Task: estimate the r2SCANh result for β-Ti<sub>3</sub>Au.
Answer: local spin moment on Ti 0.50 μB

Task: estimate the BEEF-vdW result for TiOBr in Pmmn.
Answer: local spin moment on Ti 0.68 μB

Q: What does LAK give for Ti<sub>2</sub>Ga in P6<sub>3</sub>/mmc?
A: The local spin moment on Ti is 1.25 μB.

Task: estimate the LDA result for Pd<sub>2</sub>TiIn in Fm-3m.
Answer: local spin moment on Ti 0.00 μB